LaRhO3 (Pnma): calculated and measured properties

Lattice thermal conductivity at 300 K. Calculations give 4.06 W/(m K) with Boltzmann equation in PET-MAD, on a structure that the potential relaxed and DFT didn't, by the Boltzmann equation in a learned potential. In the lab it is 1.5 W/(m K) (thermal conductivity, GdFeO3 type, polycrystal, 300 K).